Simulation summary

Task: estimate the r2SCAN+SOC result for holes in Bi2WO6 [Aea2].
Answer: Seebeck coefficient at 900 K (doping 1e+18 per cm³) 814 μV/K, Seebeck coefficient at 900 K (doping 1e+19 per cm³) 616 μV/K, Seebeck coefficient at 900 K (doping 1e+20 per cm³) 418 μV/K and Seebeck coefficient at 900 K (doping 1e+21 per cm³) 224 μV/K

Q: What does HSE06+SOC give for holes in LiSrB<sub>3</sub>S<sub>6</sub> [Cc]?
A: The Seebeck coefficient at 900 K (doping 1e+18 per cm³) is 763 μV/K, the Seebeck coefficient at 900 K (doping 1e+19 per cm³) is 564 μV/K, the Seebeck coefficient at 900 K (doping 1e+20 per cm³) is 366 μV/K and the Seebeck coefficient at 900 K (doping 1e+21 per cm³) is 169 μV/K.

Task: estimate the r2SCAN+SOC result for holes in matlockite-type lanthanum oxide chloride.
Answer: Seebeck coefficient at 900 K (doping 1e+18 per cm³) 865 μV/K, Seebeck coefficient at 900 K (doping 1e+19 per cm³) 667 μV/K, Seebeck coefficient at 900 K (doping 1e+20 per cm³) 468 μV/K and Seebeck coefficient at 900 K (doping 1e+21 per cm³) 272 μV/K

Task: estimate the r2SCAN+SOC result for holes in MgGa2SnN4 [I-42m].
Answer: Seebeck coefficient at 900 K (doping 1e+18 per cm³) 801 μV/K, Seebeck coefficient at 900 K (doping 1e+19 per cm³) 603 μV/K, Seebeck coefficient at 900 K (doping 1e+20 per cm³) 406 μV/K and Seebeck coefficient at 900 K (doping 1e+21 per cm³) 215 μV/K

Task: estimate the r2SCAN+U+SOC result for electrons in MgNiO3 [R-3] (remark: The electrons are so heavy that they may hop rather than move in bands, which the calculation assumes).
Answer: Seebeck coefficient at 900 K (doping 1e+18 per cm³) -903 μV/K, Seebeck coefficient at 900 K (doping 1e+19 per cm³) -708 μV/K, Seebeck coefficient at 900 K (doping 1e+20 per cm³) -510 μV/K and Seebeck coefficient at 900 K (doping 1e+21 per cm³) -311 μV/K

Task: estimate the r2SCAN+SOC result for holes in SmAgPb [P6<sub>3</sub>mc] (remark: The undoped crystal's own electrons and holes change the coefficient by 10 μV/K or more up to 10²⁰ per cm³ at 300 K, up to 10²⁰ at 600 K and up to 10²¹ at 900 K, and the second set's often at heavier doping and lower temperature too. Those values, of which some even have their sign reversed, hang on the overlap, and on giving electrons and holes the same relaxation time. r2SCAN can close a real gap. In the DFT code and without spin-orbit coupling, HSE06 gives these bands no gap).
Answer: Seebeck coefficient at 900 K (doping 1e+18 per cm³) -32 μV/K, Seebeck coefficient at 900 K (doping 1e+19 per cm³) -32 μV/K, Seebeck coefficient at 900 K (doping 1e+20 per cm³) -27 μV/K and Seebeck coefficient at 900 K (doping 1e+21 per cm³) 32 μV/K

Task: estimate the r2SCAN+SOC result for holes in Zn<sub>2</sub>OS [I-42d].
Answer: Seebeck coefficient at 900 K (doping 1e+18 per cm³) 782 μV/K, Seebeck coefficient at 900 K (doping 1e+19 per cm³) 584 μV/K, Seebeck coefficient at 900 K (doping 1e+20 per cm³) 389 μV/K and Seebeck coefficient at 900 K (doping 1e+21 per cm³) 213 μV/K

Q: What does r2SCAN+SOC give for holes in LuBi<sub>2</sub>O<sub>4</sub>Cl [P4/mmm]?
A: The Seebeck coefficient at 900 K (doping 1e+18 per cm³) is 745 μV/K, the Seebeck coefficient at 900 K (doping 1e+19 per cm³) is 547 μV/K, the Seebeck coefficient at 900 K (doping 1e+20 per cm³) is 353 μV/K and the Seebeck coefficient at 900 K (doping 1e+21 per cm³) is 181 μV/K.

Task: estimate the r2SCAN+SOC result for CB electrons in CsCl-type IrGa (remark: The undoped crystal's own electrons and holes change the coefficient by 10 μV/K or more up to 10²¹ per cm³ at 300 K, up to 10²¹ at 600 K and up to 10²¹ at 900 K, and the second set's often at heavier doping and lower temperature too. Those values hang on the overlap, and on giving electrons and holes the same relaxation time).
Answer: Seebeck coefficient at 900 K (doping 1e+18 per cm³) -7 μV/K, Seebeck coefficient at 900 K (doping 1e+19 per cm³) -7 μV/K, Seebeck coefficient at 900 K (doping 1e+20 per cm³) -8 μV/K and Seebeck coefficient at 900 K (doping 1e+21 per cm³) -10 μV/K

Task: estimate the r2SCAN+SOC result for holes in SrTaSbO6 [P-31c] (remark: The holes are so heavy that they may hop rather than move in bands, which the calculation assumes).
Answer: Seebeck coefficient at 900 K (doping 1e+18 per cm³) 882 μV/K, Seebeck coefficient at 900 K (doping 1e+19 per cm³) 684 μV/K, Seebeck coefficient at 900 K (doping 1e+20 per cm³) 485 μV/K and Seebeck coefficient at 900 K (doping 1e+21 per cm³) 288 μV/K

Q: What does r2SCAN+SOC give for holes in AgMg<sub>2</sub>GaS<sub>4</sub> [I-42m]?
A: The Seebeck coefficient at 900 K (doping 1e+18 per cm³) is 841 μV/K, the Seebeck coefficient at 900 K (doping 1e+19 per cm³) is 642 μV/K, the Seebeck coefficient at 900 K (doping 1e+20 per cm³) is 444 μV/K and the Seebeck coefficient at 900 K (doping 1e+21 per cm³) is 248 μV/K.

Task: estimate the r2SCAN+SOC result for holes in Sr<sub>2</sub>HfZrO<sub>6</sub> [Fm-3m].
Answer: Seebeck coefficient at 900 K (doping 1e+18 per cm³) 855 μV/K, Seebeck coefficient at 900 K (doping 1e+19 per cm³) 657 μV/K, Seebeck coefficient at 900 K (doping 1e+20 per cm³) 458 μV/K and Seebeck coefficient at 900 K (doping 1e+21 per cm³) 262 μV/K

Q: What does r2SCAN+SOC give for CB electrons in strontium metasilicate (SrSiO<sub>3</sub>) [P-1]?
A: The Seebeck coefficient at 900 K (doping 1e+18 per cm³) is -544 μV/K, the Seebeck coefficient at 900 K (doping 1e+19 per cm³) is -347 μV/K and the Seebeck coefficient at 900 K (doping 1e+20 per cm³) is -163 μV/K.

Task: estimate the r2SCAN+SOC result for CB electrons in BaAg<sub>2</sub>MgV<sub>2</sub>O<sub>8</sub> [P-3] (remark: The electrons are so heavy that they may hop rather than move in bands, which the calculation assumes).
Answer: Seebeck coefficient at 900 K (doping 1e+18 per cm³) -908 μV/K, Seebeck coefficient at 900 K (doping 1e+19 per cm³) -710 μV/K, Seebeck coefficient at 900 K (doping 1e+20 per cm³) -512 μV/K and Seebeck coefficient at 900 K (doping 1e+21 per cm³) -314 μV/K

Q: What does r2SCAN+SOC give for CB electrons in monoclinic Rb<sub>2</sub>KInF<sub>6</sub>?
A: The Seebeck coefficient at 900 K (doping 1e+18 per cm³) is -566 μV/K, the Seebeck coefficient at 900 K (doping 1e+19 per cm³) is -369 μV/K and the Seebeck coefficient at 900 K (doping 1e+20 per cm³) is -183 μV/K.

Q: What does HSE06+SOC give for CB electrons in Hg<sub>3</sub>BeS<sub>4</sub> [I-42m]?
A: The Seebeck coefficient at 900 K (doping 1e+18 per cm³) is -395 μV/K, the Seebeck coefficient at 900 K (doping 1e+19 per cm³) is -208 μV/K and the Seebeck coefficient at 900 K (doping 1e+20 per cm³) is -74 μV/K.